DFT results

Crystal  Case  Functional  Remark  Result
TiN(111), with a full layer of NH in the places of the next N  C atom (in C2H6Ga; bonded to 3 H and Ga; one of 2 alike) of the adsorbed product of the step N-H* + GaMe3 → N-GaMe2* + CH4, coverage 1.08 per nm²  RPBE ΔSCF on r2SCAN+rVV10 geometries  not checked against measurements; an idealized termination; the product may have lower forms; the hole is probably overscreened in this small cell  core-level C 1s binding-energy shift (relative to C bonded to 3 H and Ga in gaseous GaMe3, after adding the adsorbate-free surface's work function) -2.75 eV
F-terminated m-HfO2(-111) (18.3 F nm⁻²)  C atom (bonded to 3 H and Si; one of 3 alike) of intact adsorbed SiMe3(OMe), coverage 0.76 per nm²  PBEsol ΔSCF on r2SCAN+rVV10 geometries  not checked against measurements; the surface is metastable, as it has a lower form; a bond of the surface opens  core-level C 1s binding-energy shift (relative to C bonded to 3 H and Si in gaseous SiMe3(OMe)) 0.96 eV
α-cristobalite SiO2(101) with 4.9 single silanols per nm²  C atom (bonded to H, 2 C and Ga; one of 3 alike) of intact adsorbed Ga(iPr)3, coverage 0.61 per nm²  PBEsol ΔSCF on r2SCAN+rVV10 geometries  not checked against measurements  core-level C 1s binding-energy shift (relative to C bonded to H, 2 C and Ga in gaseous Ga(iPr)3) -0.67 eV
bare α-Al2O3(0001)  C atom (in C6H16NSi; bonded to H, N and 2 C; one of 2 alike) of the adsorbed product of the step SiH3* → SiH2* + H* (earlier: SiH3(NiPr2) dissociates at its bond to NiPr2), coverage 0.73 per nm²  HSE06 ΔSCF on r2SCAN+rVV10 geometries  not checked against measurements; the product may have lower forms  core-level C 1s binding-energy shift (relative to C bonded to H, N and 2 C in gaseous SiH3(NiPr2)) -1.13 eV
adsorbate-free Ir(111)  C atom (in C7H9Ru; bonded to 3 C and Ru) of the adsorbed product of the step Ru(EtCp)2 → Ru(EtCp)* + EtCp*, coverage 0.98 per nm²  RPBE ΔSCF on r2SCAN+rVV10 geometries  not checked against measurements; the product may have lower forms  core-level C 1s binding-energy shift (relative to C bonded to 3 C and Ru in gaseous Ru(EtCp)2, after adding the adsorbate-free surface's work function) -0.08 eV
(0001) face of wurtzite-structure ZnO after hydroxylation, carrying 5.6 OH bridges per nm²  C atom (in C4H12InN2; bonded to 3 H and N; C-N 1.44 Å; one of 2 alike) of the adsorbed product of the step O-H* + In(NMe2)3 → O-In(NMe2)2* + HNMe2, coverage 0.92 per nm²  HSE06 ΔSCF on r2SCAN+rVV10 geometries  not checked against measurements; the slab has an unscreened polarization field; the product may have lower forms  core-level C 1s binding-energy shift (relative to C bonded to 3 H and N in gaseous In(NMe2)3) -2.56 eV
hydroxylated monoclinic ZrO2(-111), with 4.5 bridging OH per nm²  C atom (in C2H6NZr; bonded to 3 H and N; one of 2 alike) of the adsorbed product of the step O-H* + (O)2Zr(NMe2)2* → (O)3Zr(NMe2)* + HNMe2 (earlier: Zr(NMe2)4 binds at O-H and loses NMe2 as HNMe2, then the grafted group loses NMe2 as HNMe2 to another O-H), coverage 0.75 per nm²  r2SCAN ΔSCF on r2SCAN+rVV10 geometries  not checked against measurements; the product may have lower forms  core-level C 1s binding-energy shift (relative to C bonded to 3 H and N in gaseous Zr(NMe2)4, a mean over 8 such atoms) -0.86 eV; initial-state part of the C 1s shift (relative to C bonded to 3 H and N in gaseous Zr(NMe2)4, a mean over 8 such atoms) -0.21 eV; final-state (screening) part of the C 1s shift (relative to C bonded to 3 H and N in gaseous Zr(NMe2)4, a mean over 8 such atoms) -0.65 eV
4H-CSi  pair made of F in an interstitial position and Be incorporated on the Si sublattice, 4H polytype, charge -1, on the Si site with 4 C at 1.89 to 1.90 Å, atom: C with 1 F at 1.46 Å and 3 Si at 1.86 to 1.88 Å, 1.5 Å from the defect  r2SCAN ΔSCF  such values missed their lab check  core-level C 1s binding-energy shift (relative to the same site in the perfect crystal) 1.63 eV; core-level C 1s binding-energy shift (relative to the mean over C's sites in the perfect crystal) 1.60 eV; initial-state part of the C 1s shift (relative to the same site in the perfect crystal) 1.39 eV; final-state (screening) part of the C 1s shift (relative to the same site in the perfect crystal) 0.24 eV
bare Ta(110)  C atom (in C4F2; bonded to 2 C, and to 3 Ta of the surface) of reacted hexafluorobutadiene (split into 4 × F (on Ta) and C4F2 (on Ta)), coverage 0.81 per nm²  r2SCAN ΔSCF on r2SCAN+rVV10 geometries  not checked against measurements; other products may be lower  core-level C 1s binding-energy shift (relative to C bonded to 2 C and F in gaseous C4F6, after adding the adsorbate-free surface's work function) -5.53 eV; initial-state part of the C 1s shift (relative to C bonded to 2 C and F in gaseous C4F6, after adding the adsorbate-free surface's work function) -1.79 eV; final-state (screening) part of the C 1s shift (relative to C bonded to 2 C and F in gaseous C4F6, after adding the adsorbate-free surface's work function) -3.74 eV